Calculated properties

TlAlSi3O8 (space group P-1)
functional: r2SCAN shifted to the HSE06 gap
refractive index in the long-wavelength limit: 1.64
electronic part of the relative permittivity (ε_el): 2.68
index of refraction at 589 nm: 1.65
birefringence Δn at long wavelengths: 0.011
Δn at 589 nm: 0.012
Abbe number (ν_d): 50

CeNiSi2 (space group No. 63)
functional: r2SCAN meta-GGA
maximum spin moment within an atomic sphere: 0.65 Bohr magnetons